* Cu7Zn2Ga2 in Imm2: DFT (PBEsol) computed E_g 0.00 eV
* (010) Pb₅Se₃Te₂ surface in Immm, 12.5 Å slab: HISS+SOC computed E_g 0.71 eV
* (100) SrLa₄Pt₄ surface in I4/m, 14.3 Å slab: DFT (PBEsol) computed E_g 0.00 eV
* Ni2Si in P4/nmm, (100) surface, 5.1 Å film: HSE03 computed E_g 0.00 eV [measured: bulk Ni2Si (Pnma): band gap 0 eV (metallic, no gap)]
* NiAs-type MgSe in P63/mmc, (10-10) surface, 10.0 Å film: MS2 computed E_g 2.68 eV [measured: bulk MgSe (zinc blende, F-43m): band gap 4.05 eV (300 K)]
* (100) orthorhombic BaGeO₃ surface, 6.8 Å slab: HSE12 computed E_g 5.60 eV
* (001) VCr₃ surface in Cmcm, 4.0 Å slab: DFT-LDA computed E_g 0.00 eV
* (112̄0) Hf₃TiP₄ surface in P3m1, 7.2 Å slab: rev-vdW-DF2 computed E_g 0.00 eV